Calculated properties

## Ca3Sn2O7 (calcium tin oxide) (space group Cmc2_1, No. 36)
DFT-r2SCAN results
mean Bader charge (Ca): 1.59 e
mean Bader charge (Sn): 2.55 e
mean Bader charge (O): -1.41 e

## NiNSe (space group P2_1/c, No. 14)
r²SCAN+rVV10 results
mean Bader charge (Ni): 0.38 e
mean Bader charge (N): -0.01 e
mean Bader charge (Se): -0.37 e

## Ti3SnO8 (titanium tin oxide) (space group Immm, No. 71)
DFT-r2SCAN results
mean Bader charge (Ti): 2.39 e
mean Bader charge (Sn): 2.63 e
mean Bader charge (O): -1.22 e

## Sr2Sc2Sn2O (space group I4/mmm)
DFT-r2SCAN results
mean Bader charge (Sr): 1.35 e
mean Bader charge (Sc): 1.58 e
mean Bader charge (Sn): -2.17 e
mean Bader charge (O): -1.52 e

## Ta5GaB2 (tantalum gallium boride) (space group I4/mcm, No. 140)
DFT-r2SCAN results
mean Bader charge (Ta): 0.84 e
mean Bader charge (Ga): -1.27 e
mean Bader charge (B): -1.47 e

## Zr-Rh compound Zr4Rh (space group Cc, No. 9)
DFT-r2SCAN results
mean Bader charge (Zr): 0.54 e
mean Bader charge (Rh): -2.17 e

## CaPaCl6 (space group C2/m)
r²SCAN+rVV10 results
mean Bader charge (Ca): 1.61 e
mean Bader charge (Pa): 2.51 e
mean Bader charge (Cl): -0.69 e

## Yb2FeC4 (ytterbium iron carbide) (space group Ibam, No. 72)
DFT-r2SCAN results
mean Bader charge (Yb): 1.63 e
mean Bader charge (Fe): 0.73 e
mean Bader charge (C): -1.00 e